Compound	Case	Theory	Remark	Result
vacancy-compensated Ba-doped Pca2₁ HfO2, Ba on 3.12% of cation sites and vacancies on 1.56% of O sites	(111) film at -1% biaxial strain, one quasi-random Hf31BaO63 cell, single domain, axis 1 the long one and 3 along the polarization as counted from fluorite	PBEsol	not checked against measurements	piezoelectric modulus d33,f of a laterally clamped film along the surface normal -2.75 pm/V
Hf-substituted wurtzite AlN (cation-site fraction 6.25%) with compensating cation vacancies (cation-site fraction 2.08%)	(0001) film at +1% biaxial strain, one quasi-random Al44Hf3N48 cell, single domain	PBEsol	the same calculation in r2SCAN+rVV10 missed its lab check	piezoelectric modulus d33,f of a laterally clamped film along the surface normal 7.72 pm/V
Pca2_1 HfO2:(Al,Ti) with 12.5% Al and 6.25% Ti on the cation sublattice and 3.12% charge-compensating V_O on the O sublattice	stress-free, one quasi-random Hf26Al4Ti2O62 cell, single domain, axis 1 the long one and 3 along the polarization as counted from fluorite	PBEsol	not checked against measurements; the polar phase is strongly distorted	film piezoelectric modulus d33,f under substrate clamping, along c -6.96 pm/V
wurtzite GaN with Lu on 33.3% of the cation sites	(0001) film at 0% biaxial strain, one quasi-random Ga32Lu16N48 cell, single domain	r2SCAN+rVV10	this method missed its lab check	piezoelectric modulus d33,f of a laterally clamped film along the surface normal 7.79 pm/V